Q: What does r²SCAN + harmonic transition-state theory give for an O vacancy near the interface of amorphous Hf0.5Zr0.5O2 on amorphous SiO2 (2.7 Å into the amorphous Hf0.5Zr0.5O2 from interface 1, total charge +1, reaction: H in the O vacancy → the vacancy + H on a nearby anion) (remark: one path at one site in one model; only H's modes are counted; no tunnelling; not checked against measurements)?
A: The hydrogen-to-deuterium isotope effect on the forward reaction rate at 125 °C is 0.7, the hydrogen-to-deuterium isotope effect on the forward reaction rate at 400 °C is 1.0, the hydrogen-to-deuterium isotope effect on the backward reaction rate at 125 °C is 1.6 and the hydrogen-to-deuterium isotope effect on the backward reaction rate at 400 °C is 1.4.

Q: What does r²SCAN + harmonic transition-state theory give for a Si dangling bond (backed by three Si) near the interface of HfO2 on Si(001) (0.7 Å into the Si from interface 2, the lower (001) face of Si against HfO2, total charge -1, reaction: Si-H + H in a bond of the channel → bare Si + H2) (remark: one path at one site in one model; only one step of a longer route, starting from an intermediate; only H's modes are counted; no tunnelling; the same calculation in HSE06 missed its lab check)?
A: The hydrogen-to-deuterium isotope effect on the forward reaction rate at 125 °C is 1.9 and the hydrogen-to-deuterium isotope effect on the forward reaction rate at 400 °C is 1.6.

Task: estimate the r²SCAN + harmonic transition-state theory result for an O vacancy adjacent to the Ge(001)/GeO2 interface in model 2 (1.5 Å into the Ge from interface 1, total charge +1, reaction: Ge-H-Ge → Ge-Ge + H on a nearby anion) (remark: one path at one site in one model; only H's modes are counted; no tunnelling; not checked against measurements).
Answer: hydrogen-to-deuterium isotope effect on the forward reaction rate at 125 °C 1.9 and hydrogen-to-deuterium isotope effect on the forward reaction rate at 400 °C 1.6

Task: estimate the r²SCAN + harmonic transition-state theory result for oxygen vacancy near the HfSiO4/Si(001) interface (2.7 Å into the amorphous HfSiO4 from interface 1, the upper (001) face of Si against HfSiO4, total charge 0, reaction: the O vacancy + H2 → 2 H on its cations) (remark: one path at one site in one model; only H's modes are counted; no tunnelling; not checked against measurements).
Answer: hydrogen-to-deuterium isotope effect on the forward reaction rate at 125 °C 2.5 and hydrogen-to-deuterium isotope effect on the forward reaction rate at 400 °C 2.1

Task: estimate the r²SCAN + harmonic transition-state theory result for a near-interface Si dangling bond backbonded to 2 Si + 1 O, SiO2 on Si(001), model 3 (0.7 Å into the Si from interface 2, total charge +1, reaction: Si-H + H in a bond of the channel → bare Si + H2) (remark: one path at one site in one model; the H2 is bound to the site; only H's modes are counted; no tunnelling; the same calculation in HSE06 missed its lab check).
Answer: hydrogen-to-deuterium isotope effect on the forward reaction rate at 125 °C 3.4, hydrogen-to-deuterium isotope effect on the forward reaction rate at 400 °C 2.1, hydrogen-to-deuterium isotope effect on the backward reaction rate at 125 °C 4.1 and hydrogen-to-deuterium isotope effect on the backward reaction rate at 400 °C 2.6

Q: What does r²SCAN + harmonic transition-state theory give for a Ga dangling bond with two As and one O back-bond near the Al2O3/cation-terminated In0.5Ga0.5As(001) interface (0.5 Å into the In0.5Ga0.5As from interface 2, the lower cation-terminated (001) face of In0.5Ga0.5As against Al2O3, total charge 0, reaction: among the atoms of Ga-H + H′2, a step that breaks In-H and H-H and forms Ga-H, In-O and H-H) (remark: one path at one site in one model; a more direct path may be much lower; the reactants have a lower arrangement; only H's modes are counted; no tunnelling; not checked against measurements)?
A: The hydrogen-to-deuterium isotope effect on the forward reaction rate at 125 °C is 1.5 and the hydrogen-to-deuterium isotope effect on the forward reaction rate at 400 °C is 1.6.

Q: What does r²SCAN + harmonic transition-state theory give for an O vacancy near the interface of monoclinic HfO2(001) on amorphous SiO2 (0.6 Å into the amorphous SiO2 from interface 2, total charge +1, reaction: H in the O vacancy → the vacancy + H on a nearby anion) (remark: one path at one site in one model; only H's modes are counted, with one too many at the saddle; no tunnelling; not checked against measurements)?
A: The hydrogen-to-deuterium isotope effect on the forward reaction rate at 125 °C is 0.7 and the hydrogen-to-deuterium isotope effect on the forward reaction rate at 400 °C is 0.8.

Task: estimate the r²SCAN + harmonic transition-state theory result for an N dangling bond bonded to three Ga, close to the interface of SiO2 on polar Al0.25Ga0.75N faces (0.9 Å into the Al0.25Ga0.75N from interface 2, the N face, (000-1), of Al0.25Ga0.75N against SiO2, total charge 0, reaction: N-H + H′2 → N-H′ + HH′) (remark: one path at one site in one model; only H's modes are counted; no tunnelling; not checked against measurements).
Answer: hydrogen-to-deuterium isotope effect on the forward reaction rate at 125 °C 2.3, hydrogen-to-deuterium isotope effect on the forward reaction rate at 400 °C 2.3, hydrogen-to-deuterium isotope effect on the backward reaction rate at 125 °C 2.3 and hydrogen-to-deuterium isotope effect on the backward reaction rate at 400 °C 2.3

Q: What does r²SCAN + harmonic transition-state theory give for a Ge dangling bond with mixed back-bonding (two Si, one Ge) near SiO2-covered relaxed Si0.5Ge0.5(001) (1.4 Å into the Si0.5Ge0.5 from interface 1, total charge 0, reaction: Ge-H + H2O → Ge-OH + H2) (remark: one path at one site in one model; only H's modes are counted, with one too many at the saddle; no tunnelling; not checked against measurements)?
A: The hydrogen-to-deuterium isotope effect on the forward reaction rate at 125 °C is 2.1, the hydrogen-to-deuterium isotope effect on the forward reaction rate at 400 °C is 1.3, the hydrogen-to-deuterium isotope effect on the backward reaction rate at 125 °C is 1.0 and the hydrogen-to-deuterium isotope effect on the backward reaction rate at 400 °C is 1.0.

Q: What does r²SCAN + harmonic transition-state theory give for a Ge dangling bond (backed by two Ge and one Si) near the interface of SiO2 on relaxed Si0.25Ge0.75(001) (0.5 Å into the Si0.25Ge0.75 from interface 2, total charge +1, reaction: Ge-H → bare Ge + H in a nearby bond) (remark: one path at one site in one model; more than one step, with one saddle converged; a carrier stays in the bands, so the reacting atoms have another charge; only H's modes are counted; no tunnelling; the same calculation in HSE06 missed its lab check)?
A: The hydrogen-to-deuterium isotope effect on the forward reaction rate at 125 °C is 1.8, the hydrogen-to-deuterium isotope effect on the forward reaction rate at 400 °C is 1.6, the hydrogen-to-deuterium isotope effect on the backward reaction rate at 125 °C is 1.6 and the hydrogen-to-deuterium isotope effect on the backward reaction rate at 400 °C is 1.5.

Q: What does r²SCAN + harmonic transition-state theory give for an O vacancy near the interface of SiO2 on Si0.75Ge0.25(001) strained to Si (0.9 Å into the Si0.75Ge0.25 from interface 1, total charge 0, reaction: among the atoms of Si-Si + NH3, a step that breaks N-H and forms Si-H) (remark: one path at one site in one model; a more direct path may be much lower; only H's modes are counted; no tunnelling; not checked against measurements)?
A: The hydrogen-to-deuterium isotope effect on the forward reaction rate at 125 °C is 5.3, the hydrogen-to-deuterium isotope effect on the forward reaction rate at 400 °C is 2.7, the hydrogen-to-deuterium isotope effect on the backward reaction rate at 125 °C is 2.0 and the hydrogen-to-deuterium isotope effect on the backward reaction rate at 400 °C is 1.7.